Calculated properties

Task: estimate the EAM (force field) result for NiCuAl [No. 74] (remark: doubtful: it relaxed to a cell whose proportions differ from the given one's by over 8%; without LO-TO splitting).
Answer: highest Γ-point phonon frequency 481 1/cm

Q: What does BEEF-vdW give for Cs$_{2}$CdSnI$_{6}$ [No. 225]?
A: The B$_{0}$ is 16 GPa.

Q: What does PET-OMAD-S (machine-learned potential) give for PdCu2Ag [P4/mmm]?
A: The V/N is 13.5 Å³ per atom.

Q: What does DFT (LDA) give for Ag2CdSnS4 [Pm] (+4.5% uniaxial strain along [100])?
A: The V/N is 23.6 Å³ per atom.

Q: What does vdW-DF-cx give for MgAgZn2 [P4/mmm] (remark: without LO-TO splitting)?
A: The highest Γ-point phonon frequency is 292 1/cm.

Q: What does DFT-PBEsol give for AlB$_{7}$P$_{8}$ [No. 156]?
A: The hole eff. mass (directional harmonic avg.) is 0.364 mₑ, the isotropic shear modulus μ (Hill approximation) is 126.9 GPa, the E$_{VRH}$ is 297.2 GPa, the highest zone-center phonon frequency of the computed cell is 767.0 1/cm, the energy relative to the composition-weighted average of BP and AlP in their P63mc forms is 142.7 meV/atom and the ν$_{VRH}$ is 0.171.

Q: What does MS-PBEl give for Lu$_{8}$Si$_{5}$C [No. 82] (remark: doubtful: it includes the strain energy of another functional's geometry)?
A: The enthalpy of formation is -0.54 eV per atom.

Task: estimate the HSE06+BSE result for BaHAt [No. 129].
Answer: RI at 589 nm (incl. excitons) 2.407

Task: estimate the r2SCAN+rVV10 result for Sc$_{2}$PdAg [No. 225].
Answer: DOS within ~0.2 eV of E$_{F}$ 0.702 states/eV per atom and average electron speed at the Fermi level 5.393 10⁵ m/s

Task: estimate the rVV10 result for PtTe$_{5}$ [No. 65].
Answer: DOS within ~0.2 eV of E$_{F}$ 0.338 states/eV per atom

Task: estimate the BEEF-vdW result for Ta$_{8}$Al [No. 139].
Answer: lowest zone-centre optic mode frequency (negative when imaginary) 61.76 1/cm

Task: estimate the DFT-PBEsol result for Ba$_{3}$In$_{2}$As$_{3}$P [No. 5].
Answer: V/N 30.8 Å³ per atom

Task: estimate the DFT-PBEsol result for BaSiF6 [Fm-3m] (+3% biaxial strain in the (001) plane).
Answer: static dielectric constant 5.9

Q: What does HLE16 give for NaCaP [No. 216]?
A: The average high-frequency dielectric constant is 4.843, the polarization-averaged long-wavelength refractive index is 2.201 and the n$_{e}$ − n$_{o}$ is 0.000.

Task: estimate the DFT-PBEsol result for Y4PSb3 [Cmmm] (on the lattice of Sc4PSb3).
Answer: DOS within ~0.2 eV of E$_{F}$ 0.158 states/eV per atom

Task: estimate the DFT (LDA) result for M'-type lutetium tantalate.
Answer: calculated minimum vertical band gap 4.269 eV

Q: What does DFT-HSE06 give for PtCdAgZn [No. 99] (constrained to the PtAuAgZn lattice)?
A: The DOS within ~0.2 eV of E$_{F}$ is 0.243 states/eV per atom.

Task: estimate the PBE0 result for In$_{3}$GaPAs$_{3}$ [No. 156].
Answer: calculated E$_{g}$ 1.11 eV

Task: estimate the DFT (LDA) result for TaTi$_{3}$CN$_{3}$ [No. 187] (remark: doubtful: it includes the strain energy of another functional's geometry).
Answer: enthalpy of formation -1.73 eV per atom

Q: What does DFT-PBEsol give for CdY$_{2}$PbO$_{6}$ [No. 146] (remark: without LO-TO splitting)?
A: The highest Γ-point phonon frequency is 565 1/cm.

Q: What does DFT-PBEsol give for Si$_{3}$Ge$_{2}$Sn [No. 156] (uniaxial strain ε = -0.8% along [0001])?
A: The DOS within ~0.2 eV of E$_{F}$ is 0.099 states/eV per atom, the E$_{strained}$ − E$_{unstrained}$ is 0.686 meV/atom and the uniaxial normal stress (compression negative) is -1.131 GPa.

Task: estimate the HSEsol result for ordered Sn$_{0.25}$Ge$_{0.625}$Si$_{0.125}$ [No. 156].
Answer: V/N 24.8 Å³ per atom

Task: estimate the DFT-r2SCAN result for Ti$_{4}$C$_{2}$SSe [No. 187].
Answer: V/N 12.9 Å³ per atom

Q: What does BEEF-vdW give for ordered HfS$_{1.25}$Se$_{0.75}$ [No. 6]?
A: The enthalpy of formation is -1.53 eV per atom.